1. YRhNiB2C (space group I-4m2): DFT (r2SCAN) volume 11.5 Å³/atom
2. TaPd2, (001) thin film, thickness t ≈ 12 Å: DFT (r2SCAN) work function 5.13 eV
3. tetragonal MoGeSi (space group P4/mmm), Pb_Mo center (next to 8 Ge and 2 Si), 1 out of 8: SG4 density of states within about 0.4 eV of the Fermi level 0.351 states/eV per atom
4. monoclinic SrCuInSe3 (010) (space group P21/m), 6.1-Å-thick slab: hybrid DFT (HSE06) ionization energy 4.96 eV
5. trigonal CsMnO6At (space group P312): hybrid DFT (HSE06) calculated gap between filled and empty levels 2.076 eV, largest spin moment on one atom 2.902 μB
6. monoclinic In7As2Sb5 (space group C2/m), Ge_As center, 1 out of 6: DFT-PBEsol (remark: doubtful: it relaxed to a cell whose proportions differ from the given one's by over 8%) substitution energy 0.59 eV
7. tetragonal Ca5Zn4Ga (101) (space group P4/mmm), 10.6-Å-thick slab: DFT-PBEsol surface energy 0.92 J/m2
8. rhombohedral ZnSnO3 (zinc metastannate) (space group R32), F_i^{0} center, pure-element reservoirs, 40-atom supercell: hybrid DFT (HSE06) (remark: doubtful: it includes the strain energy of another functional's geometry) defect formation energy 2.07 eV
9. beta-Na2ThF6 (10-10), 20.7-Å-thick slab: DFT-PBEsol electron affinity 1.31 eV
10. trigonal Zr5Si3 (space group P-31m), Sb_Si center, 1 out of 18: DFT (LDA) (remark: doubtful: it includes the strain energy of another functional's geometry) substitution energy 0.40 eV
11. Cs3RbK2Sb2 (space group P3m1): DFT-PBEsol energy of formation -0.41 eV/atom
12. orthorhombic AgPSe (100) (space group Pnma), 6.1-Å-thick slab: MS-PBEl density of states within about 0.2 eV of the Fermi level 0.163 states/eV per atom
13. FeCo4Ge (space group C2/m), (100) surface, 14.9 Å film: HISS (remark: doubtful: it includes the strain energy of another functional's geometry) surface energy 1.00 J/m2
14. tetragonal Zr2WSi2 (space group P4/mbm), Va_Si^{0} center, pure-element reservoirs, 30-atom supercell: r²SCAN+SOC (remark: doubtful: it includes the strain energy of another functional's geometry) defect formation energy 3.64 eV
15. CdIn2GeO6 (space group R3), neutral Cd vacancy, 40-atom cell, from the pure elements: DFT (r2SCAN) defect formation energy 5.39 eV
16. Al3GaGe4Se4 (space group Pm): PBEsol+D3(BJ) hole mass (harmonic mean over directions) 0.170 m_e